Computed values

compound	symmetry	method	hyperbolic bandwidth [eV]	interband ε_2 averaged over 800–2500 nm
In3IrZr12	P4/mmm, no. 123	r2SCAN meta-GGA	0.00	54
AlZnPdIr	P4mm, no. 99	r2SCAN meta-GGA	0.00	18
Sn2CuCa	Immm, no. 71	r2SCAN meta-GGA	0.00	39
Au4Ba2Ge3As	P-4m2, no. 115	r2SCAN meta-GGA	0.00	35
Ag2Mg2Ca	I4/mmm, no. 139	r2SCAN meta-GGA	0.00	38
Zn5AuNi6	P2/m, no. 10	r2SCAN meta-GGA	0.00	31
Fe3Ir	Immm	r2SCAN meta-GGA	0.00	37
Ca2Pt3InSi4	P-4m2	r2SCAN meta-GGA	0.00	26
Ga3Au4Ca2Sb	P-4m2, no. 115	r2SCAN meta-GGA	0.00	34
ZnPd2Mg7	P3m1, no. 156	r2SCAN meta-GGA	0.00	41
Mg4In5Sn2	P2/m	r2SCAN meta-GGA	0.00	80
Ga6Zn2Ag3	R-3m, no. 166	r2SCAN meta-GGA	0.00	71
Hf2RuSi2	Immm	r2SCAN meta-GGA	0.00	39
In5IrSr	P4/mmm, no. 123	r2SCAN meta-GGA	0.00	34
Ir2RuMg2Sc5	P4/mbm, no. 127	r2SCAN meta-GGA	0.00	46
BaNiAuSn2	P4/nmm	r2SCAN meta-GGA	0.00	30
GaZn2Y6	Immm, no. 71	r2SCAN meta-GGA	0.00	38
Ga2AuNiLa	P4/nmm, no. 129	r2SCAN meta-GGA	0.00	38
Zn2Ga3Al4	C2/m	r2SCAN meta-GGA	0.00	67
InNi3As	Pbcm, no. 57	r2SCAN meta-GGA	0.00	41
Ir2Ca3Ge3	Cmcm, no. 63	r2SCAN meta-GGA	0.00	29
InIrCa	P-62m, no. 189	r2SCAN meta-GGA	0.00	37
YAgO	P4/nmm	r2SCAN meta-GGA	1.06	32
Sr2ZnAl	Amm2	r2SCAN meta-GGA	0.33	19
Zn2RhBa	Cmcm, no. 63	r2SCAN meta-GGA	0.00	24
InNb2Ta3	C2/m, no. 12	r2SCAN meta-GGA	0.00	57
Ni2YLa2	Cmmm, no. 65	r2SCAN meta-GGA	0.00	43
Ga4ZnBa2Si3	P-4m2, no. 115	r2SCAN meta-GGA	0.43	29
Ni3Ho2B6	Cmmm, no. 65	r2SCAN meta-GGA	0.00	36
Au3Cu2Pt2	P-1, no. 2	r2SCAN meta-GGA	0.00	36
Ga3Pd2Sr3	Cmcm, no. 63	r2SCAN meta-GGA	0.00	40
Co8Fe	I4/mmm, no. 139	r2SCAN meta-GGA	0.00	28